## aqueous-phase reaction of HF plus H₃O⁺ with the germanium silicate model cluster GeF₃–OSi(OH)₃ that breaks the Ge–O bond, extra explicit H2O: 3, etchant: 1 mol/L, preassociated, mechanism: associative, path: alternative to lowest found
PBE0-D3(BJ)/SMD//B3LYP-D4 results
remark: this method missed its lab check; rough, as a constrained structure stands in for a saddle
Gibbs energy barrier at 25 °C (largest rise from the reactants or any minimum reached first): 32.9 kJ/mol

## the second transition state in the aqueous cleavage of the Si-Si bond of Si(OSiH3)(SiH3)2-SiH3 (a cluster model of silicon under its native oxide) by HF2⁻, 3 further explicit waters, etchant at 1 mol/L, associative path; at this point: Si-Si breaks
B3LYP-D4/C-PCM results
Si-Si distance (bond to the leaving group): 3.043 Å
magnitude of the imaginary frequency: 68 cm-1

## gas-phase dissociation NbCl5(NHMe2) → NbCl5 + HNMe2
r2SCAN-D4//ωB97X-D3(BJ) results
remark: not checked against measurements
bond dissociation energy at 0 K: 1.13 eV

## the reaction N(CH3)3* → CH3N(CH2)CH3* + H* on Al/Cu-terminated η2-CuAl(001) (axes b < c < a)
optB88-vdW//rev-vdW-DF2 results
remark: the same calculation in rev-vdW-DF2 missed its lab check
activation barrier from the adsorbed reactant: 1.54 eV
energy of the transition state relative to the gas-phase reactant: 0.22 eV

## non-crystalline Al₂SiO₅, reaction Al-O + HBr → Al-Br + H-O of one molecule with one Al-O bond, a single typical 1.75 Å bond between the attacked Al (bound to 4 O) and the leaving O (bound to 3 Al, angles to the bond 93° and 146°)
PBE0-D3(BJ) on r2SCAN+rVV10 geometries results
remark: a learned potential made the glass
calculated gap of the cell at Γ (before the molecule comes): 6.51 eV

## gas-phase reaction SnMe3(O2CH) → SnMe3 + O2CH
CCSD(T)//PBE0-D3(BJ) results
remark: not checked against measurements; a large T1 diagnostic; the program warned about an electronic state
bond dissociation enthalpy at 298 K: 421.5 kJ/mol

## the aqueous cleavage of the Ge-Si bond of GeH2(SiH3)-SiH3 (a cluster model of SiGe) by OH⁻, 4 further explicit waters, etchant at 1 mol/L, an alternative to the lowest path found, associative path
ωB97M-V/C-PCM//B3LYP-D4 results
remark: this method missed its lab check; ωB97M-V's barriers for Ge and SiGe are far above those from measured etch rates
Gibbs energy barrier at 25 °C (largest rise from the reactants or any minimum reached first): 136.9 kJ/mol

## wurtzite AlN in P6₃mc, no. 186, hydrogen-calcium pair (Hᵢ–Ca(Al)), spin state with total moment 1 μB for defect charge +1 and 0 μB for defect charge 0
DD-r2SCAN results
mass-weighted displacement ΔQ between the charge states (+1/0): 1.48 amu^½ Å
largest displacement of an atom between the charge states (+1/0): 0.14 Å

## Si(111) fully capped with H on top Si sites, 5.2 nm⁻² of which have been exchanged for Cl, one impact of a neutral 25 eV Ar atom, 0° off-normal, 0 K slab, initial line of flight 1.16 Å from Cl (2.0 Å above z = 0) and 1.16 Å from Si (0.1 Å below), depth z positive into the slab from the outermost host atom
r2SCAN molecular dynamics results
remark: one trajectory, not a mean
kinetic energy of the projectile (at 34.8 fs): 12.17 eV
kinetic energy of the projectile (at 43.3 fs): 11.12 eV
kinetic energy of the projectile (at 79.4 fs): 4.24 eV
kinetic energy of the projectile (at 141 fs): 1.18 eV
kinetic energy of the projectile (at 231.5 fs): 1.93 eV
kinetic energy of the projectile (at 293.9 fs): 2.03 eV

## gas-phase protolysis SiH(CH3)3 + CH3C(O)OH → Si(CH3)3(OC(CH3)(O)) + H2
ωB97X-D3(BJ) results
Si-O distance (new bond in the first product): 1.71 Å
Si-O Mayer bond order (new bond in the first product): 1.00
Hirshfeld charge on the Si in the first product: 0.45 e
H-H distance (new bond in the second product): 0.76 Å
H-H Mayer bond order (new bond in the second product): 1.00

## reaction MoHCp(CO)* → MoH(Cp)* + CO* on Mo(110)
harmonic transition-state theory on RPBE//rev-vdW-DF2 results
remark: only an estimate, as no saddle converged
log10 of the forward rate constant in s⁻¹ (200 °C): 3.6
log10 of the forward rate constant in s⁻¹ (300 °C): 5.4
log10 of the forward rate constant in s⁻¹ (400 °C): 6.6

## reconstructed clean monoclinic HfO₂(001) in which each replaced O then gave way to 2 Cl, at 5.7 per nm², recoil ejection of HfCl4 from the surface, 3.703 eV recoil along the outward surface normal applied to HfCl₄ as a unit, bridging ligands included, 1 Hf-O and 2 Cl-Hf surface bonds, Hf 1.98 Å beneath the topmost atom, 1.06 nm² supercell, T = 0 K, single MD trajectory
r2SCAN molecular dynamics results
remark: may be off, as the trajectory didn't conserve energy well
kinetic energy of the HfCl4 along the normal (at 38.04 fs): 2.55 eV
kinetic energy of the HfCl4 along the normal (at 83.04 fs): 1.36 eV
kinetic energy of the HfCl4 along the normal (at 152.04 fs): 0.64 eV
kinetic energy of the HfCl4 along the normal (at 233.04 fs): 0.59 eV
kinetic energy of the HfCl4 along the normal (at 320.03 fs): 0.55 eV
kinetic energy of the HfCl4 along the normal (at 407.03 fs): 0.53 eV

## product-side complex on the gas-phase ligand-exchange pathway from PtCl₂(CO)₂ + In(CH₃)₃ to Pt(CH₃)Cl(CO)₂ + In(CH₃)₂Cl, spin multiplicity 1
ωB97X-D3(BJ) results
Pt-Cl distance (bond that the reaction breaks): 3.29 Å
Pt-Cl Mayer bond order (bond that the reaction breaks): 0.12
In-C distance (bond that the reaction breaks): 4.16 Å
In-C Mayer bond order (bond that the reaction breaks): 0.00
Pt-C distance (bond that the reaction forms): 2.07 Å
Pt-C Mayer bond order (bond that the reaction forms): 0.91

## gas-phase reaction Zn(C2H5)2 → ZnH(C2H5) + C2H4
transition-state theory on ωB97M-V//PBE0-D3(BJ) with Lindemann falloff results
remark: this method missed its lab check on main-group rates
log10 of the rate constant in s⁻¹ (300 °C, in 100 Pa of N2): -4.8

## Nb adatom on Ni(100)
RPBE results
distance to the nearest Ni atom (at its lowest site): 2.33 Å
height above the clean surface's outermost atom (at its lowest site): 1.51 Å
Bader charge (at its lowest site): 0.83 e
magnitude of its Hirshfeld spin moment (at its lowest site): 0.33 μB

## substitutional N on an O site near the amorphous Al₂O₃/amorphous In₃GaZn₂O₈ interface, d = 0.1 Å from interface 1 into a-In₃GaZn₂O₈, first shell 1 Al / 1 Ga / 1 In
HSE06 hybrid DFT results
remark: one site in one model; a metastable level; the glass itself may hold the carrier; this method missed its lab check; includes rebonding
mass-weighted displacement ΔQ between the charge states (0/-1): 16.6 amu^½ Å

## Ge-Ge bond cleavage in GeH₂(GeH₃)-GeH₃ (a cluster model of germanium) by HF₂⁻ in aqueous solution, with 6 extra water molecules treated explicitly, 1 mol L⁻¹ etchant, direct pathway involving no adduct
ωB97M-V/SMD//B3LYP-D4 results
remark: this method missed its lab check; the change with temperature is unreliable; rough, as its top isn't a saddle; ωB97M-V's barriers for Ge and SiGe are far above those from measured etch rates
Gibbs energy barrier at 80 °C (largest rise from the reactants or any minimum reached first): 162.8 kJ/mol
log10 of the Eyring rate per bond in s⁻¹ (80 °C, 1 mol/L of etchant): -11.2

## HCOOH* dissociation to COOH* and H* on the Ru(0001) surface at a Cp precoverage of 1.9 nm⁻², cell cross-section 1.59 nm^2
rev-vdW-DF2 results
remark: this method missed its lab check on clean surfaces' barriers; any barrier to entering the layer is left out
energy of the transition state relative to the gas-phase reactant: -0.57 eV

## threefold-coordinated Ga atom with one dangling bond and three As neighbours, near the interface between HfO₂ and GaAs(110), 1.0 Å into the GaAs from interface 2, the lower (110) face of GaAs against HfO2, total charge 0, reaction: Ga• + NH3 → Ga-NH2 + H
RPBE results
remark: one path at one site in one model; the released atom ends up bonded, not free; not checked against measurements
reverse barrier: 0.77 eV

## fluorinated ZnO(10-10) (wurtzite) with an F coverage of 11.9 nm⁻², etch step *ZnF2 + HCl(g) → *ZnF2-Cl + H (on 1 O), where Cl is shared with Zn (HCl splitting its H-Cl bond), supercell cross-section 1.34 nm²
HSE06-D3(BJ)//r2SCAN+rVV10 results
remark: not checked against measurements; the surface is metastable, as it has a lower form
adsorption energy before reaction (negative if bound): -0.31 eV
reaction energy (from the separated reactants to the product): -1.05 eV

## reaction Rh(C2H4)2(acac)* + H* → Rh(C2H4)2* + Hacac* on Rh(100), Hacac: acetylacetone (enol), acac: acetylacetonate
r2SCAN+rVV10//rev-vdW-DF2 results
remark: this method puts whole depositions too far uphill
reaction energy (each species adsorbed separately): -0.72 eV

## H interstitial in an amorphous Sn-Zn mixed oxide (Sn:Zn = 1:2 by moles of metal), 154-atom model no. 6
HSE06 + transition-state theory with r2SCAN prefactors results
remark: a learned potential made the glass; the activation energy is too high, to judge by measurements on In-Ga-Zn oxides
log10 of the defect's diffusivity in cm²/s (charge +1, at 100 °C): -16.9
log10 of the defect's diffusivity in cm²/s (charge +1, at 200 °C): -13.4
log10 of the defect's diffusivity in cm²/s (charge +1, at 300 °C): -11.3
log10 of the defect's diffusivity in cm²/s (charge +1, at 400 °C): -9.8

## NiSi(010) (clean surface, Pnma indexing, b = shortest axis), surface Si atom (bonded to 4 Ni and Si, and to Cl of the adsorbate; level with the adsorbate-free surface's top heavy atom; one of 2 alike) beside intact adsorbed InCl3, adsorbed at an areal density of 0.89/nm²
r2SCAN+rVV10 results
remark: the thin slab distorts; the surface is metastable, as it has a lower form; partly dissociated, with a bond stretched by over 18%; at best metastable, as a reacted form is lower
shortest bond length Si-Ni: 2.25 Å
longest bond length Si-Ni: 2.42 Å
bond length Si-Si: 2.51 Å
bond length Si-Cl (to the adsorbate): 2.16 Å

## an extra Ti atom in amorphous HfO2, charge +4, Fermi level at mid-gap, mean over cells' lowest sites
HSE06 on r2SCAN geometries results
remark: not checked against measurements; a learned potential made the glass
solution energy (against a free Ti atom): -8.14 eV

## hydroxylated α-cristobalite SiO₂(101) (single silanols, 4.9 OH/nm²), reaction Ge-O-H* + SiCl4 → Ge-O-SiCl3* + HCl (next cycle's ligand exchange; following O-H* + GeCl4 → O-GeCl3* + HCl and then O-GeCl3* + H2O → O-GeCl2(OH)* + HCl and then O-GeCl2(OH)* + H2O → O-GeCl(OH)2* + HCl and then O-GeCl(OH)2* + H2O → O-Ge(OH)3* + HCl; the grafted Ge is bonded to one O of the surface), slab area 1.63 nm² per cell
r2SCAN+rVV10 results
change in the cell's outward dipole (after the step, with any gaseous product gone, from the surface before the step): -0.14 e Å

## (0001) face of beta-Si₃N₄ carrying 6.0 NH₂ and 6.0 NH groups per square nanometer, etch step (*N)2(*NH)Si(CH3) + HF(g) + H2O(g) → (*N)2(*NH)SiF + CH4(g) + H2O(g) (HF replacing CH3, with H2O as the proton's relay), supercell cross-section 1.50 nm²
transition-state theory on HSE06-D3(BJ)//r2SCAN+rVV10 results
remark: r2SCAN+rVV10 missed its lab check on barriers; a proton is already shared or passed in the adsorbed state
log10 of the rate constant of crossing the barrier in s⁻¹ (from the adsorbed state, 25 °C): -21.7
log10 of the rate constant of crossing the barrier in s⁻¹ (from the adsorbed state, 250 °C): -7.1
log10 of the rate constant of crossing the barrier in s⁻¹ (from the adsorbed state, 600 °C): 0.7

## surface reaction CH₂NH₂_ads → CH₂_ads + NH₂_ads at the Si/Ti-terminated (0001) surface of Ti₅Si₃
optB88-vdW//rev-vdW-DF2 results
remark: not checked against measurements; the program warned about an electronic state
reaction energy (each species adsorbed separately): -0.79 eV

## aqueous cleavage of the Ge-O bond of GeH2(GeH3)-OH (a cluster model of germanium) by acid hydrolysis with H3O⁺, 3 additional explicit water molecules, 1 M etchant, associative mechanism
ωB97M-V/SMD//B3LYP-D4 results
remark: this method missed its lab check; rough, as its top isn't a saddle
gas-phase electronic part of the Gibbs energy barrier at 25 °C: -35.3 kJ/mol
continuum solvation part of the Gibbs energy barrier at 25 °C: 4.3 kJ/mol
zero-point part of the Gibbs energy barrier at 25 °C: 7.6 kJ/mol
thermal enthalpy part of the Gibbs energy barrier at 25 °C: 0.0 kJ/mol
entropic (-TΔS) part of the Gibbs energy barrier at 25 °C: 51.6 kJ/mol

## SiH₃SiH₂ adsorbate on Si-terminated CoSi₂(111) bearing 5.4 Co atoms nm⁻², cell cross-section 1.12 nm^2
rev-vdW-DF2 results
remark: this method missed its lab check on clean surfaces; a bond is so stretched that an adsorbate may be little more than its pieces
change in adsorption energy from the clean surface (positive if weaker): -1.66 eV

## Cl-modified Cu(110) (8.4 Cl nm⁻² added to the bare surface), recoil ejection of Cl from the surface, individual trajectory of chlorine recoiling perpendicularly outward from 0.41 Å below the slab's highest atom, initial kinetic energy 3.584 eV, 3 Cl–Cu bonds to the surface, 0 K, 0.72 nm² cell
r2SCAN molecular dynamics results
force pulling the Cl back (at 13.51 fs): 1.62 eV/Å
force pulling the Cl back (at 25.26 fs): 1.69 eV/Å
force pulling the Cl back (at 42.09 fs): 1.28 eV/Å
force pulling the Cl back (at 63.18 fs): 0.85 eV/Å
force pulling the Cl back (at 84.67 fs): 0.54 eV/Å

## Nb in Im-3m, no. 229, freestanding 2.05-nm-diameter nanowire oriented along the [100] direction, temperature 300 K, axial current flow, 60 atoms in the 1D unit cell
r2SCAN meta-GGA results
remark: not checked against measurements; the k-mesh may miscount a channel
ballistic conductance (Fermi level shifted by -0.2 eV): 59.8 G₀
ballistic conductance (Fermi level shifted by -0.1 eV): 54.7 G₀
ballistic conductance (Fermi level shifted by +0.1 eV): 48.4 G₀
ballistic conductance (Fermi level shifted by +0.2 eV): 52.3 G₀

## amorphous multicomponent oxide with In, Ga and Zn cations in a mole ratio of 2:3:1, O atom (bonded to 1 In and 2 Ga at 1.84 to 2.07 Å), defect-free, melt-quenched sample 6
LAK on r2SCAN geometries results
remark: such values missed their lab check; a learned potential made the glass
quadrupole coupling C_Q of ¹⁷O: 5.06 MHz